[an independent-particle absorption spectrum (r2SCAN, shifted to HSE06's gap)] Ba2Si5N8 [Pmn2_1, #31], gap: HSE06, wavelength: 589, thickness: 500: calculated offset of the absorption edge above Eg = 0.37 eV, refractive index at a wavelength of 589 nm = 2.14, birefringence at 589 nm = 0.017
[an independent-particle absorption spectrum (r2SCAN, shifted to HSE06's gap)] CaMg2N2 [P-3m1, #164], gap: HSE06, wavelength: 589, thickness: 500: calculated offset of the absorption edge above Eg = 0.05 eV, refractive index at a wavelength of 589 nm = 2.31, birefringence at 589 nm = 0.098
[an independent-particle absorption spectrum (r2SCAN, shifted to G0W0's gap)] orthorhombic CaTiO3 [Pnma], gap: G0W0, wavelength: 589, thickness: 500: calculated offset of the absorption edge above Eg = 0.04 eV, refractive index at a wavelength of 589 nm = 2.27, birefringence at 589 nm = 0.005; vs measured: refractive index = 2.34 (perovskite, at 589 nm), size of the birefringence = 0.002 (perovskite, orthorhombic, single crystal, at 589 nm)
[an independent-particle absorption spectrum (r2SCAN, shifted to HSE06's gap)] K2CaH4 [I4/mmm, #139], gap: HSE06, wavelength: 589, thickness: 500: calculated offset of the absorption edge above Eg = 0.08 eV, refractive index at a wavelength of 589 nm = 1.66, birefringence at 589 nm = 0.016